Computed values

Calculations on TiO2 in Pnma, orthorhombic with GGA-PBEsol yield a minimum optical phonon frequency ω_min at the Γ point (imaginary modes negative) of 32.02 cm⁻¹, a mean electronic dielectric constant ε∞ of 4.350 and a zero-frequency electronic refractive index (directional average) of 2.086. In experiments on TiO2 (phase not stated), the refractive index is 2.9 (at 488 nm, 298 K). In experiments on TiO2 (rutile, P42/mnm), the electronic permittivity is 7 (single crystal, direction not clearly stated).
Calculations on ω-Ti (+3% biaxial strain in the (10-10) plane, other dimensions held) with GGA-PBE yield a minimum optical phonon frequency ω_min at the Γ point (imaginary modes negative) of 111.1 cm⁻¹.